First-principles data

ordered InP0.2As0.8 (space group No. 82), under biaxial strain of +1% in the (001) plane by AM05 → calculated VBM–CBM gap 0.00 eV
cubic GaN by HSE06@PBE → calculated VBM–CBM gap 3.03 eV; vs experiment: band gap 3.23 eV (β, 300 K, direct)
Ti2CuAl (space group No. 65), pressurized to 6 GPa by optB88-vdW → calculated VBM–CBM gap 0.00 eV
ordered Cd0.25Zn0.75Te (space group No. 8), pressurized to 12 GPa by HSE06@PBE → calculated VBM–CBM gap 1.38 eV
RbCuH2O2 (space group C2) by PBEsol → calculated VBM–CBM gap 2.26 eV
TaNb2AsO10 (space group No. 6) by WC → calculated VBM–CBM gap 1.50 eV
In3GaSe4 (space group I-42m), +0.5% biaxial strain in the (001) plane by PBE+D3(BJ) → calculated VBM–CBM gap 0.00 eV
Mo2SSe3, sheet by GFN1-xTB (tight binding) → calculated VBM–CBM gap 1.28 eV
W3TeO12 (space group No. 25) by PBE0 → calculated VBM–CBM gap 3.43 eV
Sn3Ge5 (space group Cm), +2.25% shear strain between [010] and [100] by PBE → calculated VBM–CBM gap 0.00 eV
Au4CuIn2Sn (space group No. 25), pressurized to 16 GPa by LDA → calculated VBM–CBM gap 0.00 eV
corundum-type In2O3 (space group R-3c) by HSE06@PBE → calculated VBM–CBM gap 2.63 eV; vs experiment: optical gap 3.7 eV (corundum (α))
hcp Rh (space group No. 194) by PBE → calculated VBM–CBM gap 0.00 eV; vs experiment: Rh (phase not stated): band gap 0 eV (a metal, no gap)
ordered Sc0.8Al0.2N (space group No. 166) by PBE → calculated VBM–CBM gap 0.20 eV
MgZnAl4O8 (space group F-43m), +3.6% biaxial strain in the (001) plane by rSCAN → calculated VBM–CBM gap 4.79 eV
PbSn3O4, isolated sheet, +1.2% uniaxial strain along the shortest lattice vector by PBEsol → calculated VBM–CBM gap 2.49 eV